Calculated properties

Compound & Symmetry & System & Functional & Remark & Surface energy per unit area [J m-2] \\
\hline
LiLaY2TiO7 (101) surface & P21 & - & r2SCAN & - & 1.01 \\
γ-molybdenum monocarbide (10-11) surface & P-6m2 & - & r2SCAN & - & 3.52 \\
NbVSe6 (100) surface & Pm & - & r2SCAN+rVV10 & - & 0.20 \\
Cs10CrAs14O4I2 & P1 & (102) surface, no spin & r2SCAN+rVV10 & - & 0.21 \\
Sr2FeRuO6 (10-1) surface & P1 & - & r2SCAN & may be polar & 1.40 \\
D019 Fe3Ga (10-10) surface & P63/mmc & - & r2SCAN & - & 1.75 \\
W2Re10C7 & P-6m2 & (0001) surface & r2SCAN & - & 3.66 \\
Y2Be2SiO7 (111) surface & P-421m & - & r2SCAN & may be polar & 1.64 \\
Cu6B12O25 & C2 & (31-1) surface & r2SCAN & may be polar & 0.98 \\
Sc3ZrO (110) surface & Cm & - & r2SCAN & - & 1.49 \\
FeTe2 & C2/m & (100) surface & r2SCAN+rVV10 & - & 0.41 \\
Mn3PdP4 (30-1) surface & P21/m & - & r2SCAN & - & 1.17 \\
Cr3Al2Ge (0001) surface & P-3m1 & - & r2SCAN & - & 1.22 \\
zirconium mononitride (11-24) surface & P63/mmc & - & PBEsol & - & 2.09 \\
Fe2Pd3CuAl6 & P-3m1 & (01-13) surface & r2SCAN & - & 1.57 \\
ordered Zn3Sb0.5As1.5 (100) surface & Ia-3 & - & r2SCAN+rVV10 & - & 0.64 \\
CsFeMoO5 & Pna21 & (210) surface & r2SCAN & - & 0.35 \\
AsTeCl (103) surface & Pnma & - & r2SCAN+rVV10 & - & 0.32 \\
CoNi3Si8 (100) surface & Pm-3m & no spin & r2SCAN & - & 1.95 \\
beta-NaFeO2-type magnesium tin nitride (210) surface & - & - & r2SCAN & may be polar & 1.88 \\
Fe32AsSe8S23 & Cm & (001) surface & r2SCAN & - & 0.05 \\
MoCo (014) surface & P21/m & - & r2SCAN & - & 2.63 \\
BaPtI4 (001) surface & I4/mcm & - & r2SCAN & - & 0.10 \\
Al2SiO5 (010) surface & Cmc21 & - & r2SCAN & - & 1.52 \\